## CoCu5 (space group P4/mmm)
r²SCAN results
net magnetic moment: 0.3 μB/atom

## WC-type ZrTe
HSE06 results
formation energy: -1.1 eV/atom